Simulation summary

Calculations on CsOsF₆ (R3̄m, No. 166) (ε = +1% along [11̄00], all other strain components zero) with AM05 (remark: doubtful) yield a m_e* of 5.60 m0.

Calculations on chalcopyrite ZnSiP₂ (I4̄2d, No. 122) (-2.4% biaxial strain parallel to (110), zero out-of-plane strain) with GLLB-SC yield a m_e* of 0.36 m0. When unstrained ZnSiP2 (I-42d) is measured, the electron mass is 0.11 m_e.

Calculations on CaSe₂O₅ (C2/c, No. 15) with PBEsol (remark: doubtful) yield a m_e* of 1.80 m0.

Calculations on TiO₃ (Cmcm, No. 63) with r2SCAN+D3(BJ) (remark: doubtful) yield a m_e* of 2.96 m0.

Calculations on Lu8O8H7F (R3m) (at 20 GPa) with r2SCAN yield a m_e* of 0.84 m0.

Calculations on NiNa₂Mn₂O₆ (R3, No. 146) (keeping the NiAg₂Mn₂O₆ lattice) with r2SCAN yield a m_e* of 3.91 m0.

Calculations on NaBrF (I4/mmm, No. 139) with HSE06 yield a m_e* of 0.80 m0.

Calculations on InAl₃PSb₃ (R3m, No. 160) with LDA yield a m_e* of 0.08 m0.